Simulation summary

[r²SCAN+rVV10//rev-vdW-DF2] reaction Ru(acac)2(CO)2(g) + 2 Al(CH3)3(g) → Ru(s) + 2 Al(acac)(CH3)2(g) + 3/4 Hacac(g) + 1/4 CO2(g), Hacac: acetylacetone (enol), acac: acetylacetonate (remark: this method missed its lab check, putting depositions too far uphill): reaction energy (electronic) = -4.72 eV, reaction Gibbs energy at 200 °C with all gaseous species at partial pressures of 1 bar = -4.25 eV, reaction Gibbs energy at 300 °C with all gaseous species at partial pressures of 1 bar = -4.18 eV, reaction Gibbs energy at 400 °C with all gaseous species at partial pressures of 1 bar = -4.11 eV